{"formula": "Ni6 cluster on Ag(111)", "case": "most favorable adsorption geometry found, cluster unreacted with the surface", "xc": "RPBE", "remark": "the same calculation in r2SCAN+rVV10 missed its lab check", "binding energy per atom against isolated adatoms (positive if bound) [eV]": 0.87, "energy to detach one atom as an isolated adatom [eV]": 1.01, "energy per atom relative to the bulk metal [eV]": 1.22, "binding energy per atom against free atoms (positive if bound) [eV]": 2.92, "energy to split into adsorbed clusters of 4 and 2 atoms [eV]": 1.53, "energy to split into adsorbed clusters of 3 and 3 atoms [eV]": 1.41}
{"formula": "rhenium cluster (n = 5) on a monolayer WSe2 support", "case": "most favorable adsorption geometry found, cluster unreacted with the surface", "xc": "DFT (PBEsol)", "remark": "the same calculation in r2SCAN+rVV10 missed its lab check; rests on an intact structure that is metastable against reacting with the surface", "binding energy per atom against isolated adatoms (positive if bound) [eV]": 3.55, "energy to detach one atom as an isolated adatom [eV]": 5.07, "energy to split into adsorbed clusters of 3 and 2 atoms [eV]": 5.89}